Computed values

Within evGW0@r2SCAN, calcium difluoride (space group Fm-3m) (-1.5% axial strain in the [111] direction) is found to have a theoretical band-gap energy of 11.28 eV. In experiments on unstrained CaF2 (Fm-3m), the band gap is 12.2 eV.